Calculated properties

We ran r2SCAN+rVV10 shifted to the HSE06 gap on NpLi2Cs2Se4 in #12 and found that its refractive index in the long-wavelength limit is 2.23, its optical permittivity ε_opt is 4.97, its real refractive index (589 nm) is 2.42, its long-wavelength refractive-index anisotropy is 0.125, its birefringence Δn at 589 nm is 0.217 and its direct optical absorption onset E_onset at 1 μm⁻¹ is 2.28 eV.